Simulation summary

Al2Te2Se (Imm2) was studied in r2SCAN+rVV10, where its mean linear thermal expansion coefficient at 300 K within the full quasi-harmonic approximation (r2SCAN) equals 9.1 10⁻⁶/K and its degree of cancellation of the positive thermal expansivity contribution by negative-γ phonon modes at T = 300 K (r2SCAN meta-GGA) equals 0.00 %.